Compound, Symmetry, System, measured, Method, Remark, Result
ZrSnSe₃Te, P3m1, -, -, r2SCAN+rVV10, doubtful: it includes the strain energy of another functional's geometry, formation energy per atom -0.88 eV atom⁻¹
GaAl₂SbAs₂, P3m1, -, -, GGA-PBE, -, volume per atom 25.8 Å³/atom
zinc-blende ScN, F4̄3m, -, ScN (Fm-3m): band gap 0.9 eV, B3LYP, -, calculated band gap 4.05 eV
InPO₄, Pnma, uniaxially strained by -2.4% along [010], unstrained InPO4 (Cmcm): density 4.9 g/cm³, r²SCAN, -, length of lattice vector a 8.989 angstrom; b 6.761 angstrom; lattice constant c 4.853 angstrom; mass density 4.725 g/cm^3; mean nearest-neighbour distance 1.621 angstrom; minimum first-shell distance around In 2.066 angstrom